Calculated properties

aqueous equilibrium [GeCl3(OH)] + Cl⁻ + H⁺ ⇌ [GeCl4(H2O)] / PBE0-D3(BJ)/SMD//B3LYP-D4 with 12 explicit outer waters (remark: not checked against measurements, and ωB97M-V/SMD's mean absolute error on binding constants is 1.8 log units; a structure keeps a stray imaginary mode; a species often fell apart among outer waters) / log_10 K (25 °C): -6.8
monoclinic hafnia, nitrogen–hydrogen defect pair (N_O–Hᵢ), charge -1, spin 1/2, on the O site with 3 Hf at a mean 2.08 Å, about C1 symmetry, nucleus: N with 1 H at 1.03 Å and 3 Hf at 2.10 to 2.17 Å, part of the defect, 2.15 Å from the atom with the most spin / HSE06 (remark: this charge is never the stable one) / ¹⁴N isotropic hyperfine coupling constant: -0.22 MHz / nitrogen-14 anisotropic hyperfine parameter (A∥ − a)/2: -0.13 MHz / CQ(¹⁴N): 2.77 MHz / EFG asymmetry parameter η: 0.11 / local spin population from Voronoi analysis: 0.004 electrons / Np↑ − Np↓ in the atom's PAW sphere: -0.003 electrons
amorphous mixed oxide of indium, gallium and zinc in the atomic proportions 4:2:3, O atom (bonded to 2 In and 2 Zn; 3.64 Å from the defect) at interstitial H (charge -1; as a hydroxyl; nearest metals In at 2.6 Å, In at 2.7 Å, In at 3.0 Å, Zn at 3.0 Å and In at 3.2 Å) / HSE06 on r2SCAN geometries (remark: such values missed their lab check; a learned potential made the glass; metals trap two of the electrons, and in HSE06 such forms are almost never as stable as charge +1) / C_Q(¹⁷O): 1.79 MHz
(100)-(2×1) Si₀.₅Ge₀.₅ with one H on each dimer atom, etch step (*Ge)(*GeH)(*Si)SiF + HF(g) + H2O(g) → (*Ge)(*Si)SiF2 + *GeH2 + H2O(g) (HF breaking the Si-Ge dimer bond, with H2O as the proton's relay), at a site where one Si atom starts bonded to F at 1.61, Si at 2.36, Ge at 2.39, Ge at 2.45 Å, 1.22 nm² cell / r2SCAN+rVV10 (remark: one random arrangement of the alloy) / d(Si–F) of the new bond in the product: 1.60 Å / d(Ge–H) of the new bond in the product: 1.52 Å
bare RuAl(110), surface Ru atom (bonded to 6 Al and 4 Ru, and to Br of the adsorbate; 0.1 Å above the adsorbate-free surface's top heavy atom; one of 2 alike) beside intact adsorbed SiBr4, coverage 1.00 per nm² / r2SCAN ΔSCF on r2SCAN+rVV10 geometries (remark: its lab check passed, but had no case like this; at best metastable, as a reacted form is lower) / Ru 3d5/2 CLS relative to the substrate component: 0.02 eV / initial-state contribution to the substrate-referenced ruthenium 3d5/2 binding-energy shift: 0.12 eV / final-state contribution to the Ru 3d5/2 core-level shift relative to the substrate peak: -0.10 eV
CHNH adsorbed on Al-terminated θ-CuAl2(001) / RPBE//rev-vdW-DF2 (remark: the same calculation in rev-vdW-DF2 missed its lab check) / formation energy (gas-phase references: CH₄, NH₃, H₂): 1.44 eV
single Pt atom adsorbed on a suspended 2H-MoSe₂ monolayer / r2SCAN+rVV10 + spin-orbit coupling (remark: such values missed their lab check) / (1+/0) thermodynamic transition level above the valence band edge: -0.29 eV / (1+/0) thermodynamic transition level below the conduction band edge: 1.75 eV / ε(+1/0) vs. vacuum: -5.77 eV / (0/1−) thermodynamic transition level above the valence band edge: 1.70 eV / (0/1−) thermodynamic transition level below the conduction band edge: -0.23 eV / ε(0/-1) vs. vacuum: -3.78 eV
CoP₂ (cobalt diphosphide) (P2₁/c) / r2SCAN+rVV10//rev-vdW-DF2 (remark: not checked against measurements) / free energy of formation from the elements (solid Co + black phosphorus) at 200 °C, harmonic approximation: -0.514 eV per atom / free energy of formation from the elements (solid Co + black phosphorus) at 300 °C, harmonic approximation: -0.507 eV per atom / free energy of formation from the elements (solid Co + black phosphorus) at 400 °C, harmonic approximation: -0.499 eV per atom